First-principles data

Within r²SCAN+rVV10, non-crystalline hafnium yttrium oxide (Y/(Hf+Y) = 0.15) (remark: a learned potential made the glass) is found to have a density of 8.892 g/cm³, a Young's modulus of 137.008 GPa, a mean coordination of the cations of 6.402, a mean bond length of 2.133 Å and a formation energy of -3.758 eV/atom.
non-crystalline titanium silicon hafnium oxide (Ti0.39Si0.37Hf0.24O2) was studied in r²SCAN+rVV10 (remark: a learned potential made the glass), where its density equals 4.58 g/cm³.
Within r²SCAN+rVV10, non-crystalline silicon strontium aluminum oxide (Sr/(Si+Sr+Al) = 0.34, Al/(Si+Sr+Al) = 0.15) (remark: a learned potential made the glass) is found to have a density of 3.28 g/cm³.
amorphous Hf61Lu29Si10 oxide was studied in r²SCAN+rVV10 (remark: a learned potential made the glass), where its density equals 8.675 g/cm³, its Young's modulus equals 141.092 GPa, its mean coordination of the cations equals 6.101, its mean bond length equals 2.116 Å and its formation energy equals -3.668 eV/atom.
amorphous Zr62Ni38 was studied in DFT-r2SCAN (remark: a learned potential made the glass), where its density equals 7.20 g/cm³.
Within r²SCAN+rVV10, non-crystalline zirconium aluminum oxide (Al/(Zr+Al) = 0.34) (remark: a learned potential made the glass) is found to have a density of 4.94 g/cm³.
Within r²SCAN+rVV10, non-crystalline Ge–Se–S (22 at.% Ge, 63 at.% Se and 15 at.% S) (remark: a learned potential made the glass) is found to have a density of 3.837 g/cm³, a Young's modulus of 11.901 GPa, a mean coordination of 2.440, a mean bond length of 2.339 Å and a formation energy of -0.131 eV/atom.
Within a learned potential, non-crystalline silicon lanthanum yttrium scandium oxide (La/(Si+La+Y+Sc) = 0.13, Y/(Si+La+Y+Sc) = 0.12, Sc/(Si+La+Y+Sc) = 0.06) is found to have a density of 3.216 g/cm³, a number density of 68.583 atoms/nm³ and a mean coordination of the cations of 4.750.
amorphous Ge5S71Se24 was studied in r²SCAN+rVV10 (remark: a learned potential made the glass), where its density equals 2.647 g/cm³, its Young's modulus equals 10.436 GPa, its mean coordination equals 2.097, its mean bond length equals 2.161 Å and its formation energy equals 0.042 eV/atom.
non-crystalline silicon zinc aluminum oxide (Zn/(Si+Zn+Al) = 0.18, Al/(Si+Zn+Al) = 0.16) was studied in r²SCAN+rVV10 (remark: a learned potential made the glass), where its density equals 2.81 g/cm³.
Within r²SCAN+rVV10, amorphous Hf31La24Sr24Al21 oxide (remark: a learned potential made the glass) is found to have a density of 6.179 g/cm³, a Young's modulus of 82.935 GPa, a mean coordination of the cations of 5.904, a mean bond length of 2.276 Å and a formation energy of -3.533 eV/atom.
non-crystalline hafnium lanthanum yttrium titanium oxide (La/(Hf+La+Y+Ti) = 0.25, Y/(Hf+La+Y+Ti) = 0.25, Ti/(Hf+La+Y+Ti) = 0.15) was studied in r²SCAN+rVV10 (remark: a learned potential made the glass), where its density equals 6.83 g/cm³.